DFT results

formula & space group & theory & field gradient Vzz (Sr) [×10²¹ V/m²] & field gradient's asymmetry (Sr) & quadrupole coupling size (Sr) [MHz] & highest NQR line (Sr) [MHz] & field gradient Vzz (Bi) [×10²¹ V/m²] & field gradient's asymmetry (Bi) \\
\hline
Sr2BiCmO6 & P21/c & DFT (r2SCAN) & -5.35 & 0.19 & 39.5 & 6.56 & 3.95 & 0.76 \\